First-principles data

According to PET-OMat-S (machine-learned potential), YNi4B (P6/mmm) has a cell volume per atom of 12.4 Å³ per atom.